PtAg4In (P-6m2) by r²SCAN (remark: doubtful: it includes the strain energy of another functional's geometry) -> E_f 0.03 eV/atom
PdNi3Au3In5 (P3m1) by HSE06 -> average volume per atom 19.1 A^3/atom
C6H8O4 (P1), at 4 GPa by TASK (remark: doubtful: the cell's symmetry or starting geometry may have kept it from a lower structure) -> direction-averaged hole mass m_h (harmonic mean) 4.548 m_0
Yb2AgAuIn4 (Amm2), +1.5% uniaxial strain along [010] by MACE-MPA-0 (machine-learned potential) -> average volume per atom 24.4 A^3/atom
AgAuS (P1), P1 atomic arrangement with 62% mixed pairs by rev-vdW-DF2 -> average volume per atom 22.9 A^3/atom
LiNi2 (Imma) by HSE06 -> theoretical band gap E_g 0.00 eV
PdRu (P-3m1) by MS-PBEl -> average volume per atom 14.1 A^3/atom
CeZnCd (P63/mmc) by SevenNet-l3i5 (machine-learned potential) -> E_f -0.26 eV/atom